HSEsol predicts that Al₇Cu₃Ni₄ in Amm2, no. 38 has a density of electronic states g(E) within roughly 0.4 eV on either side of the Fermi level of 0.196 states/eV per atom.
r2SCAN gives AlCoIrMg in F4̄3m, no. 216 a density of electronic states g(E) within roughly 0.4 eV on either side of the Fermi level of 0.485 states/eV per atom.
r2SCAN gives BiGaIn₆ in P4/mmm, no. 123 a density of electronic states g(E) within roughly 0.4 eV on either side of the Fermi level of 0.440 states/eV per atom.
HISS gives a neutral Cu vacancy defect (VCu) in Cu₂Au₇ in P6̄2m, no. 189 (27-atom cell) (remark: doubtful) a density of electronic states g(E) within roughly 0.4 eV on either side of the Fermi level of 0.249 states/eV per atom.
LDA gives 1T''-VTe₂ a density of electronic states g(E) within roughly 0.4 eV on either side of the Fermi level of 0.705 states/eV per atom.
LDA predicts that a substitutional Bi impurity at the Pd site (BiPd) in SnPdF₆ in P3̄1c, no. 163 (25% Bi) (remark: doubtful: the average over energy may be far from the value at the Fermi level itself, and can even change the other way) has a density of electronic states g(E) within roughly 0.4 eV on either side of the Fermi level of 0.484 states/eV per atom.
PBEsol gives In₂Ag₆Au₃ in C2/m, no. 12 a density of electronic states g(E) within roughly 0.4 eV on either side of the Fermi level of 0.277 states/eV per atom.
r²SCAN+SOC gives Al₃Hf₂Sc in Imma, no. 74 a density of electronic states g(E) within roughly 0.4 eV on either side of the Fermi level of 0.698 states/eV per atom.